Computed values

- C2InSSc4(11-20) slab (P-6m2, #187), film thickness 6.7 Å: r2SCAN meta-GGA vacuum work function 3.1 eV
- Ag8In2Sn (C2/m), (001) surface, 12.7 Å film: HSE06 hybrid DFT vacuum work function 4.2 eV
- Y2C, (001) film, about 8 Å thick, with Sc for the outermost Y: r2SCAN meta-GGA vacuum work function 2.9 eV
- IrNi5(10-10) slab (P-62m, #189), film thickness 3.8 Å: DFT (PBEsol) vacuum work function 4.6 eV